DFT results

compound, system, method, remark, lower limit of log10 of the uptake-rate ratio Ru(0001)/SiOCH at 350 °C, "upper bound of log_10(r_Ru(0001)/r_SiOCH), r = uptake rate, at 350 °C"
"adsorbate-free Ru(0001) against model SiOCH (methylated a-SiO2, 2.8 Si-bound CH3 and 1.4 OH per square nanometre)", "initial uptake of (1-ethyl-1,4-cyclohexadiene)(ethylbenzene)ruthenium after the inhibitor (dimethylamino)trimethylsilane (100 Pa; a full layer wherever it stays), at 10 Pa precursor", transition-state theory on r²SCAN+rVV10 (no better than guessing on published processes), "this method missed its lab check on sticking probabilities; first steps on ideal surfaces, not a film's selectivity; one patch of a glass that a learned potential made; the limits are for a further step that takes 1 s or no time; the slab may have a lower form; this approach missed its lab check on selectivity; uptake on Ru(0001) is rough; uptake on SiOCH may be too low", -2.2, -0.1